Simulation summary

BAs [F-43m], (111) equi-biaxial tensile straining with free Poisson relaxation perpendicular to the plane by r2SCAN → d(B–As) of the most stretched bond at biaxial strain ε = 10% 2.245 Å, d(B–As) of the most stretched bond at biaxial strain ε = 12% 2.281 Å, d(B–As) of the most stretched bond at biaxial strain ε = 14% 2.317 Å, d(B–As) of the most stretched bond at biaxial strain ε = 16% 2.354 Å, d(B–As) of the most stretched bond at biaxial strain ε = 18% 2.391 Å, d(B–As) of the most stretched bond at biaxial strain ε = 20% 2.427 Å